Computed values

compound, space group, system, functional, remark, result
cleavage of Ta(CH3)3Cl2* into Ta(CH3)3Cl* + Cl* on an Al3Ta(110) slab terminated by Al and pre-covered by 7.2 CH3 per nm², -, supercell area of 1.4 nm², rev-vdW-DF2, "this method missed its lab check on clean surfaces' barriers; the layer has a lower arrangement that the search missed; only an estimate, as no saddle converged; it binds differently on the clean surface", "energy of the transition state less that on the clean surface, both relative to the gas 1.63 eV"
Al7ScN8, Cm, "manganese substituting for scandium (Mn_Sc), ordered alloy, chemical potentials referenced to the elemental phases", rev-vdW-DF2 with HSE06 band edges, not checked against measurements, formation energy with Fermi level in mid gap 3.35 eV; most stable charge with Fermi level in mid gap 0.00 e
HfZrO4, Pc, "Al on Hf's site next to F on O's site, polar orthorhombic phase, Hf and Zr in alternate (001) planes, charge +1, spin 1/2, on the O site with 2 Hf and 1 Zr at a mean 2.11 Å, about C1 symmetry, nucleus: F with 1 Hf at 2.08 Å and 1 Zr at 2.21 Å, part of the defect, 2.61 Å from the atom with the most spin", PBEsol on HSE06 geometries, "a lower, rearranged state exists", net spin on the atom (in its Voronoi cell) 0.005 electrons
Si vacancy near the interface of a SiO2 layer on 4H-SiC(11-20), -, "depth 0.7 Å on the 4H-SiC side of interface 2, 3C+1O coordination", HISS, one site in one model; the defect moves or rebonds away from this site; includes a wider rearrangement of the stack; its rebonding leaves an atom further out short of a bond; a broken-symmetry spin state; the same calculation in HSE06 missed its lab check, effective correlation energy U (charge 0) -1.02 eV; effective correlation energy U (charge -1) 0.99 eV